At the HSE06 + SOC level, electrons in monoclinic SnO(SO4) in C2/c, monoclinic shows a S at carrier concentration 1e+18 cm⁻³ and T = 900 K of -574 μV K⁻¹, a S at carrier concentration 1e+19 cm⁻³ and T = 900 K of -377 μV K⁻¹, a S at carrier concentration 1e+20 cm⁻³ and T = 900 K of -190 μV K⁻¹ and a S at carrier concentration 1e+21 cm⁻³ and T = 900 K of -62 μV K⁻¹.

According to HSE06 + SOC, holes in SrPdPt2O6 in Cmmm has a S at carrier concentration 1e+18 cm⁻³ and T = 900 K of 795 μV K⁻¹, a S at carrier concentration 1e+19 cm⁻³ and T = 900 K of 597 μV K⁻¹, a S at carrier concentration 1e+20 cm⁻³ and T = 900 K of 399 μV K⁻¹ and a S at carrier concentration 1e+21 cm⁻³ and T = 900 K of 202 μV K⁻¹.

According to r²SCAN + SOC, holes in rhombohedral CaMgS2 in R-3m, rhombohedral has a S at carrier concentration 1e+18 cm⁻³ and T = 900 K of 708 μV K⁻¹, a S at carrier concentration 1e+19 cm⁻³ and T = 900 K of 511 μV K⁻¹, a S at carrier concentration 1e+20 cm⁻³ and T = 900 K of 321 μV K⁻¹ and a S at carrier concentration 1e+21 cm⁻³ and T = 900 K of 161 μV K⁻¹.

According to HSE06 + SOC, holes in orthorhombic LaI3 in Cmcm, orthorhombic has a S at carrier concentration 1e+18 cm⁻³ and T = 900 K of 608 μV K⁻¹, a S at carrier concentration 1e+19 cm⁻³ and T = 900 K of 411 μV K⁻¹, a S at carrier concentration 1e+20 cm⁻³ and T = 900 K of 223 μV K⁻¹ and a S at carrier concentration 1e+21 cm⁻³ and T = 900 K of 85 μV K⁻¹.

At the HSE06 + SOC level, electrons in Ba2(C3O3N3)(OCN) in P-1 shows a S at carrier concentration 1e+18 cm⁻³ and T = 900 K of -712 μV K⁻¹, a S at carrier concentration 1e+19 cm⁻³ and T = 900 K of -514 μV K⁻¹, a S at carrier concentration 1e+20 cm⁻³ and T = 900 K of -315 μV K⁻¹ and a S at carrier concentration 1e+21 cm⁻³ and T = 900 K of -117 μV K⁻¹.

At the HSE06 + SOC level, holes in tetragonal CuAlOSe in P4/nmm, tetragonal shows a S at carrier concentration 1e+18 cm⁻³ and T = 900 K of 64 μV K⁻¹, a S at carrier concentration 1e+19 cm⁻³ and T = 900 K of 65 μV K⁻¹, a S at carrier concentration 1e+20 cm⁻³ and T = 900 K of 73 μV K⁻¹ and a S at carrier concentration 1e+21 cm⁻³ and T = 900 K of 102 μV K⁻¹.

According to r²SCAN + SOC, holes in rhombohedral InSnSbSe in R3m, rhombohedral (remark: The undoped crystal's own electrons and holes change the coefficient by 10 μV/K or more up to 10²⁰ per cm³ at 300 K, up to 10²⁰ at 600 K and up to 10²¹ at 900 K, and the second set's often at heavier doping and lower temperature too. Those values hang on the overlap, and on giving electrons and holes the same relaxation time. r2SCAN can close a real gap. HSE06 gives these bands no gap) has a S at carrier concentration 1e+18 cm⁻³ and T = 900 K of 23 μV K⁻¹, a S at carrier concentration 1e+19 cm⁻³ and T = 900 K of 26 μV K⁻¹, a S at carrier concentration 1e+20 cm⁻³ and T = 900 K of 49 μV K⁻¹ and a S at carrier concentration 1e+21 cm⁻³ and T = 900 K of 59 μV K⁻¹.

At the HSE06 + SOC level, electrons in Mg3CdS4 in P-43m shows a S at carrier concentration 1e+18 cm⁻³ and T = 900 K of -461 μV K⁻¹, a S at carrier concentration 1e+19 cm⁻³ and T = 900 K of -267 μV K⁻¹ and a S at carrier concentration 1e+20 cm⁻³ and T = 900 K of -104 μV K⁻¹.

According to HSE06 + SOC, electrons in orthorhombic Mg2CdZn2Se5 in Imm2, orthorhombic has a S at carrier concentration 1e+18 cm⁻³ and T = 900 K of -409 μV K⁻¹, a S at carrier concentration 1e+19 cm⁻³ and T = 900 K of -219 μV K⁻¹ and a S at carrier concentration 1e+20 cm⁻³ and T = 900 K of -76 μV K⁻¹.

According to r²SCAN + SOC, electrons in La2Ag2O2SeS in P4mm has a S at carrier concentration 1e+18 cm⁻³ and T = 900 K of -509 μV K⁻¹, a S at carrier concentration 1e+19 cm⁻³ and T = 900 K of -314 μV K⁻¹ and a S at carrier concentration 1e+20 cm⁻³ and T = 900 K of -139 μV K⁻¹.

At the r²SCAN + SOC level, electrons in Sc2O2Te in I4/mmm (remark: The undoped crystal's own electrons and holes change the coefficient by 10 μV/K or more up to 10¹⁸ per cm³ at 300 K, up to 10²⁰ at 600 K and up to 10²⁰ at 900 K, and the second set's often at heavier doping and lower temperature too. Those values, of which some even have their sign reversed, hang on the gap, and on giving electrons and holes the same relaxation time. r2SCAN usually makes a gap too narrow. HSE06 gives these bands a gap of 0.55 eV) shows a S at carrier concentration 1e+18 cm⁻³ and T = 900 K of 208 μV K⁻¹, a S at carrier concentration 1e+19 cm⁻³ and T = 900 K of 189 μV K⁻¹, a S at carrier concentration 1e+20 cm⁻³ and T = 900 K of -43 μV K⁻¹ and a S at carrier concentration 1e+21 cm⁻³ and T = 900 K of -122 μV K⁻¹.

According to HSE06 + SOC, holes in FeB-type HfSi has a S at carrier concentration 1e+18 cm⁻³ and T = 900 K of -32 μV K⁻¹, a S at carrier concentration 1e+19 cm⁻³ and T = 900 K of -32 μV K⁻¹, a S at carrier concentration 1e+20 cm⁻³ and T = 900 K of -28 μV K⁻¹ and a S at carrier concentration 1e+21 cm⁻³ and T = 900 K of 16 μV K⁻¹.

At the r²SCAN + SOC level, holes in monoclinic C12H22CaO14 in C2, monoclinic (remark: The holes are so heavy that they may hop rather than move in bands, which the calculation assumes) shows a S at carrier concentration 1e+18 cm⁻³ and T = 900 K of 814 μV K⁻¹, a S at carrier concentration 1e+19 cm⁻³ and T = 900 K of 616 μV K⁻¹, a S at carrier concentration 1e+20 cm⁻³ and T = 900 K of 418 μV K⁻¹ and a S at carrier concentration 1e+21 cm⁻³ and T = 900 K of 226 μV K⁻¹.

According to HSE06 + SOC, holes in monoclinic SrSnV2O8 in C2/c, monoclinic has a S at carrier concentration 1e+18 cm⁻³ and T = 900 K of 818 μV K⁻¹, a S at carrier concentration 1e+19 cm⁻³ and T = 900 K of 620 μV K⁻¹, a S at carrier concentration 1e+20 cm⁻³ and T = 900 K of 422 μV K⁻¹ and a S at carrier concentration 1e+21 cm⁻³ and T = 900 K of 226 μV K⁻¹.

According to r²SCAN + SOC, holes in hexagonal KAs4O6Br in P6/mmm, hexagonal has a S at carrier concentration 1e+18 cm⁻³ and T = 900 K of 740 μV K⁻¹, a S at carrier concentration 1e+19 cm⁻³ and T = 900 K of 542 μV K⁻¹, a S at carrier concentration 1e+20 cm⁻³ and T = 900 K of 344 μV K⁻¹ and a S at carrier concentration 1e+21 cm⁻³ and T = 900 K of 148 μV K⁻¹.

At the r²SCAN + SOC level, holes in fluornatrocoulsellite (Na3CaMg3AlF14) (remark: The holes are so heavy that they may hop rather than move in bands, which the calculation assumes) shows a S at carrier concentration 1e+18 cm⁻³ and T = 900 K of 930 μV K⁻¹, a S at carrier concentration 1e+19 cm⁻³ and T = 900 K of 732 μV K⁻¹, a S at carrier concentration 1e+20 cm⁻³ and T = 900 K of 534 μV K⁻¹ and a S at carrier concentration 1e+21 cm⁻³ and T = 900 K of 337 μV K⁻¹.

According to HSE06 + SOC, electrons in 15R-ZnS has a S at carrier concentration 1e+20 cm⁻³ and T = 900 K of -87 μV K⁻¹.

At the r²SCAN + SOC level, holes in tetragonal BaSrAg2S2F2 in P4mm, tetragonal shows a S at carrier concentration 1e+18 cm⁻³ and T = 900 K of 736 μV K⁻¹, a S at carrier concentration 1e+19 cm⁻³ and T = 900 K of 538 μV K⁻¹, a S at carrier concentration 1e+20 cm⁻³ and T = 900 K of 340 μV K⁻¹ and a S at carrier concentration 1e+21 cm⁻³ and T = 900 K of 144 μV K⁻¹.

According to r²SCAN + SOC, electrons in rhombohedral CaAl2O(BO3)2 in R-3c, rhombohedral has a S at carrier concentration 1e+18 cm⁻³ and T = 900 K of -555 μV K⁻¹, a S at carrier concentration 1e+19 cm⁻³ and T = 900 K of -358 μV K⁻¹ and a S at carrier concentration 1e+20 cm⁻³ and T = 900 K of -172 μV K⁻¹.

According to HSE06 + SOC, electrons in monoclinic Ag2In2SiS6 in Cc, monoclinic has a S at carrier concentration 1e+18 cm⁻³ and T = 900 K of -464 μV K⁻¹, a S at carrier concentration 1e+19 cm⁻³ and T = 900 K of -270 μV K⁻¹ and a S at carrier concentration 1e+20 cm⁻³ and T = 900 K of -108 μV K⁻¹.

According to HSE06 + SOC, electrons in L12 Pt3Pb in Pm-3m has a S at carrier concentration 1e+18 cm⁻³ and T = 900 K of 15 μV K⁻¹, a S at carrier concentration 1e+19 cm⁻³ and T = 900 K of 15 μV K⁻¹, a S at carrier concentration 1e+20 cm⁻³ and T = 900 K of 8 μV K⁻¹ and a S at carrier concentration 1e+21 cm⁻³ and T = 900 K of -54 μV K⁻¹.

At the r²SCAN + SOC level, holes in cubic K3AlF6 (remark: The holes are so heavy that they may hop rather than move in bands, which the calculation assumes) shows a S at carrier concentration 1e+18 cm⁻³ and T = 900 K of 909 μV K⁻¹, a S at carrier concentration 1e+19 cm⁻³ and T = 900 K of 710 μV K⁻¹, a S at carrier concentration 1e+20 cm⁻³ and T = 900 K of 512 μV K⁻¹ and a S at carrier concentration 1e+21 cm⁻³ and T = 900 K of 312 μV K⁻¹.

At the r²SCAN + SOC level, holes in monoclinic AuScSnTe3 in P21/m, monoclinic (remark: The undoped crystal's own electrons and holes change the coefficient by 10 μV/K or more up to 10¹⁹ per cm³ at 600 K and up to 10²⁰ at 900 K, and the second set's often at heavier doping and lower temperature too. Those values hang on the gap, and on giving electrons and holes the same relaxation time. r2SCAN usually makes a gap too narrow. HSE06 gives these bands a gap of 0.54 eV) shows a S at carrier concentration 1e+18 cm⁻³ and T = 900 K of 55 μV K⁻¹, a S at carrier concentration 1e+19 cm⁻³ and T = 900 K of 94 μV K⁻¹, a S at carrier concentration 1e+20 cm⁻³ and T = 900 K of 202 μV K⁻¹ and a S at carrier concentration 1e+21 cm⁻³ and T = 900 K of 69 μV K⁻¹.

According to HSE06 + SOC, electrons in monoclinic CuBeGaSe3 in Cm, monoclinic has a S at carrier concentration 1e+18 cm⁻³ and T = 900 K of -529 μV K⁻¹, a S at carrier concentration 1e+19 cm⁻³ and T = 900 K of -339 μV K⁻¹ and a S at carrier concentration 1e+20 cm⁻³ and T = 900 K of -184 μV K⁻¹.

According to r²SCAN + SOC, electrons in gamma-P3N5 in Imm2 has a S at carrier concentration 1e+18 cm⁻³ and T = 900 K of -717 μV K⁻¹, a S at carrier concentration 1e+19 cm⁻³ and T = 900 K of -519 μV K⁻¹, a S at carrier concentration 1e+20 cm⁻³ and T = 900 K of -321 μV K⁻¹ and a S at carrier concentration 1e+21 cm⁻³ and T = 900 K of -134 μV K⁻¹.

At the HSE06 + SOC level, electrons in monoclinic ReO2F3 in P21/c, monoclinic (remark: The electrons are so heavy that they may hop rather than move in bands, which the calculation assumes) shows a S at carrier concentration 1e+18 cm⁻³ and T = 900 K of -867 μV K⁻¹, a S at carrier concentration 1e+19 cm⁻³ and T = 900 K of -669 μV K⁻¹, a S at carrier concentration 1e+20 cm⁻³ and T = 900 K of -470 μV K⁻¹ and a S at carrier concentration 1e+21 cm⁻³ and T = 900 K of -271 μV K⁻¹.

According to r²SCAN + SOC, electrons in cubic BaSrAuSb in F-43m, cubic (remark: The undoped crystal's own electrons and holes change the coefficient by 10 μV/K or more up to 10¹⁹ per cm³ at 900 K, and the second set's often at heavier doping and lower temperature too. Those values hang on the gap, and on giving electrons and holes the same relaxation time. r2SCAN usually makes a gap too narrow. HSE06 gives these bands a gap of 0.85 eV) has a S at carrier concentration 1e+18 cm⁻³ and T = 900 K of -237 μV K⁻¹, a S at carrier concentration 1e+19 cm⁻³ and T = 900 K of -462 μV K⁻¹, a S at carrier concentration 1e+20 cm⁻³ and T = 900 K of -292 μV K⁻¹ and a S at carrier concentration 1e+21 cm⁻³ and T = 900 K of -130 μV K⁻¹.

According to r²SCAN + SOC, electrons in orthorhombic Ag2GeO3 in P212121, orthorhombic (remark: The undoped crystal's own electrons and holes change the coefficient by 10 μV/K or more up to 10¹⁸ per cm³ at 600 K and up to 10¹⁹ at 900 K, and the second set's often at heavier doping and lower temperature too. Those values hang on the gap, and on giving electrons and holes the same relaxation time. r2SCAN usually makes a gap too narrow. HSE06 gives these bands a gap of 1.29 eV) has a S at carrier concentration 1e+18 cm⁻³ and T = 900 K of -245 μV K⁻¹, a S at carrier concentration 1e+19 cm⁻³ and T = 900 K of -250 μV K⁻¹ and a S at carrier concentration 1e+20 cm⁻³ and T = 900 K of -160 μV K⁻¹.

At the r²SCAN + SOC level, electrons in rhombohedral K2SrCr2O8 in R-3m, rhombohedral shows a S at carrier concentration 1e+18 cm⁻³ and T = 900 K of -836 μV K⁻¹, a S at carrier concentration 1e+19 cm⁻³ and T = 900 K of -638 μV K⁻¹, a S at carrier concentration 1e+20 cm⁻³ and T = 900 K of -439 μV K⁻¹ and a S at carrier concentration 1e+21 cm⁻³ and T = 900 K of -241 μV K⁻¹.

According to r²SCAN + SOC, electrons in Ba4Ti3O10 in Fmm2 has a S at carrier concentration 1e+18 cm⁻³ and T = 900 K of -716 μV K⁻¹, a S at carrier concentration 1e+19 cm⁻³ and T = 900 K of -518 μV K⁻¹, a S at carrier concentration 1e+20 cm⁻³ and T = 900 K of -321 μV K⁻¹ and a S at carrier concentration 1e+21 cm⁻³ and T = 900 K of -150 μV K⁻¹.

At the HSE06 + SOC level, electrons in quartz-type BPO4 shows a S at carrier concentration 1e+18 cm⁻³ and T = 900 K of -559 μV K⁻¹, a S at carrier concentration 1e+19 cm⁻³ and T = 900 K of -362 μV K⁻¹ and a S at carrier concentration 1e+20 cm⁻³ and T = 900 K of -176 μV K⁻¹.

At the r²SCAN + SOC level, holes in orthorhombic PbO in Pnma, orthorhombic shows a S at carrier concentration 1e+18 cm⁻³ and T = 900 K of 764 μV K⁻¹, a S at carrier concentration 1e+19 cm⁻³ and T = 900 K of 566 μV K⁻¹, a S at carrier concentration 1e+20 cm⁻³ and T = 900 K of 371 μV K⁻¹ and a S at carrier concentration 1e+21 cm⁻³ and T = 900 K of 198 μV K⁻¹.